Calculated properties

According to Stillinger-Weber (force field), Cd3Hg3SeS2Te3 (Cm) has an incompressibility of 50 GPa.
According to PBE+D3, a sheet of Bi3Se4 (R-3m) (2 layers) has a work function of 4.84 eV.
At the r²SCAN+rVV10 level, Hf4 Se10 Zr1 (C2/m, #12) (remark: doubtful) shows a me* of 0.51 m_0.
According to DFT-PBEsol, Al1 B3 N4 (Cm, #8) has a computed largest Eg near the Fermi energy of 4.577 eV and a computed occupied-unoccupied gap of 4.577 eV.